DFT (PBEsol) predicts that monoclinic Sn2Si3Ge3 [No. 6] (superlattice period 1 + 1) has a volume of 24.8 A^3/atom.
r2SCAN meta-GGA predicts that orthorhombic LiLaCdAs2 [No. 47] has a volume of 21.9 A^3/atom.